TiNb₃S₈ in P3̄m1, trigonal, -2% biaxial strain in the (0001) plane
functional: r²SCAN+D3(BJ)
electronic DOS in a window of about ±0.4 eV centered on the Fermi energy: 0.442 states/eV per atom
total energy per atom referenced to zero strain: 10.76 meV/atom
mean in-plane stress σ_∥ (positive = tensile): -4.480 GPa

CaYCo in Cmcm, orthorhombic, spins ferromagnetic
functional: DFT (r2SCAN)
electronic DOS in a window of about ±0.4 eV centered on the Fermi energy: 0.842 states/eV per atom
spin polarisation near the Fermi level: -17.66 %
largest on-site spin moment: 1.394 μB

HfTiZr₂O₂ in P1, triclinic, at 6 GPa
functional: mBEEF
electronic DOS in a window of about ±0.4 eV centered on the Fermi energy: 0.311 states/eV per atom

AlGa3Sn4S4 in Pm
functional: BEEF-vdW
electronic DOS in a window of about ±0.4 eV centered on the Fermi energy: 0.316 states/eV per atom

FeRh₂In in Fm3̄m, cubic
functional: SOGGA
electronic DOS in a window of about ±0.4 eV centered on the Fermi energy: 1.009 states/eV per atom
spin polarisation near the Fermi level: -75.36 %
largest on-site spin moment: 3.225 μB
MAE per atom (> 0 for easy axis): 0.000 meV/atom
magnetocrystalline anisotropy energy density (positive for an easy axis): 0.000 MJ/m³
orbital moment of the most magnetic element: 0.093 μB

Ca2CoNi3 in C2/m
functional: DFT (PBEsol)
electronic DOS in a window of about ±0.4 eV centered on the Fermi energy: 1.047 states/eV per atom
G_H: 48.72 GPa
Young's modulus (Voigt–Reuss–Hill average): 125.9 GPa
highest phonon frequency at q = 0 for the cell used in the calculation: 265.5 cm⁻¹
largest on-site spin moment: 0.956 μB
Voigt-Reuss-Hill Poisson ratio ν_VRH: 0.292

Pu₂InGe in P4/mmm, tetragonal
functional: DFT (PBEsol)
remark: not the ground state
electronic DOS in a window of about ±0.4 eV centered on the Fermi energy: 2.349 states/eV per atom
elastic stiffness constant C11: 99.86 GPa
elastic stiffness constant C12: 35.99 GPa
elastic stiffness constant C13: 64.79 GPa
elastic stiffness constant C33: 125.7 GPa
elastic stiffness constant C44: 66.68 GPa

TaNbS₂Te₂ in P3m1, trigonal
functional: r²SCAN+rVV10
electronic DOS in a window of about ±0.4 eV centered on the Fermi energy: 0.720 states/eV per atom

Ni₄AgSe₈ in F4̄3m, cubic
functional: DFT (r2SCAN)
electronic DOS in a window of about ±0.4 eV centered on the Fermi energy: 0.555 states/eV per atom

NbNiGe in Pnma, orthorhombic
functional: WC
electronic DOS in a window of about ±0.4 eV centered on the Fermi energy: 0.624 states/eV per atom

Sc₆SnGeO₄ in C2/m, monoclinic
functional: HSEsol
electronic DOS in a window of about ±0.4 eV centered on the Fermi energy: 0.361 states/eV per atom

Sr₂Y₂CuAgO₈ in Amm2, orthorhombic
functional: vdW-DF3-opt2
electronic DOS in a window of about ±0.4 eV centered on the Fermi energy: 0.234 states/eV per atom

La₂Co₂PbGe₃Si₂ in C2, monoclinic
functional: DFT-LDA
electronic DOS in a window of about ±0.4 eV centered on the Fermi energy: 0.391 states/eV per atom

Cu₂SnTe₃ in Cm, monoclinic, Cm order
functional: EV93
electronic DOS in a window of about ±0.4 eV centered on the Fermi energy: 0.374 states/eV per atom

CrTi₅ZrN₇ in R3m, rhombohedral
functional: DFT (r2SCAN)
electronic DOS in a window of about ±0.4 eV centered on the Fermi energy: 0.357 states/eV per atom
spin polarisation near the Fermi level: -6.17 %
largest on-site spin moment: 2.497 μB

CsMnVF₆ in P3̄1m, trigonal
functional: BEEF-vdW
electronic DOS in a window of about ±0.4 eV centered on the Fermi energy: 0.487 states/eV per atom
spin polarisation near the Fermi level: 100 %
largest on-site spin moment: 4.267 μB

Nb₆Co₇ μ phase, at 20 GPa
functional: DFT (r2SCAN)
electronic DOS in a window of about ±0.4 eV centered on the Fermi energy: 1.016 states/eV per atom
spin polarisation near the Fermi level: -12.49 %
largest on-site spin moment: 1.600 μB

Cu₂HgSnSe₂Te₂ in P1, triclinic, P1 order with 50% unlike pairs
functional: DFT (r2SCAN)
electronic DOS in a window of about ±0.4 eV centered on the Fermi energy: 0.259 states/eV per atom
relative energy vs. C2 ordering: 44.94 meV/atom

AgSb₂F₁₂ in P1̄, triclinic, +1.6% biaxial strain in the (001) plane, other dimensions held
functional: rVV10
remark: doubtful: the average over energy may be far from the value at the Fermi level itself, and can even change the other way
electronic DOS in a window of about ±0.4 eV centered on the Fermi energy: 0.256 states/eV per atom

Mg₅CrNi₂O₈ in P4/mmm, tetragonal
functional: DFT (r2SCAN)
electronic DOS in a window of about ±0.4 eV centered on the Fermi energy: 0.147 states/eV per atom
spin polarisation near the Fermi level: -53.79 %
G_H: 103.2 GPa
Young's modulus (Voigt–Reuss–Hill average): 260.2 GPa
elastic stiffness constant C11: 272.6 GPa
elastic stiffness constant C12: 151.1 GPa

ScAuGa in P-6m2
functional: DFT (r2SCAN)
electronic DOS in a window of about ±0.4 eV centered on the Fermi energy: 0.412 states/eV per atom

InNiF₆ in R3̄, rhombohedral, spins alternating (10-11) planes
functional: DFT (PBEsol)
electronic DOS in a window of about ±0.4 eV centered on the Fermi energy: 0.350 states/eV per atom
largest on-site spin moment: 0.793 μB
total energy relative to the FM-initialised calculation: 22.00 meV per Ni atom

ZrB₁₂ in Fm3̄m, cubic, +2% biaxial strain in the (001) plane
functional: DFT (r2SCAN)
electronic DOS in a window of about ±0.4 eV centered on the Fermi energy: 0.099 states/eV per atom
total energy per atom referenced to zero strain: 10.11 meV/atom
mean in-plane stress σ_∥ (positive = tensile): 10.10 GPa

Mg₃CdHfO₆ in R3m, rhombohedral
functional: DFT (PBEsol)
electronic DOS in a window of about ±0.4 eV centered on the Fermi energy: 0.291 states/eV per atom

HfMo₃Se₂Te₆ in P3m1, trigonal, +2.4% uniaxial strain along [0001]
functional: DFT-LDA
electronic DOS in a window of about ±0.4 eV centered on the Fermi energy: 0.269 states/eV per atom

NbV2S2Se4 in P3m1, spins alternating (11-20) planes
functional: HLE17
remark: doubtful: the average over energy may be far from the value at the Fermi level itself, and can even change the other way
electronic DOS in a window of about ±0.4 eV centered on the Fermi energy: 0.640 states/eV per atom

Ti₂MnPt₂CoAl₂ in C222, orthorhombic, C222 order
functional: DFT (PBEsol)
electronic DOS in a window of about ±0.4 eV centered on the Fermi energy: 0.614 states/eV per atom
spin polarisation near the Fermi level: -7.66 %
largest on-site spin moment: 1.115 μB
relative energy vs. P4̄m2 ordering: 0.856 meV/atom

SrRh₆Sn₃As in P6̄m2, hexagonal, +6.75% shear strain between [11-20] and [1-100]
functional: DFT (r2SCAN)
electronic DOS in a window of about ±0.4 eV centered on the Fermi energy: 0.431 states/eV per atom
total energy per atom referenced to zero strain: 15.58 meV/atom
shear stress: 4.122 GPa

HfZrCr6N8 in Fmmm, on the lattice of HfZrTi6N8
functional: OFR2
electronic DOS in a window of about ±0.4 eV centered on the Fermi energy: 0.248 states/eV per atom
spin polarisation near the Fermi level: 10.70 %
largest on-site spin moment: 2.805 μB

Y₁₀CdAg in Cmmm, orthorhombic
functional: DFT-LDA
electronic DOS in a window of about ±0.4 eV centered on the Fermi energy: 1.499 states/eV per atom

Sc₆Se₅ in C2/m, monoclinic
functional: hybrid DFT (HSE06)
electronic DOS in a window of about ±0.4 eV centered on the Fermi energy: 0.480 states/eV per atom

Pb₃GeSn₂ in P3m1, trigonal
functional: DFT (r2SCAN)
electronic DOS in a window of about ±0.4 eV centered on the Fermi energy: 0.238 states/eV per atom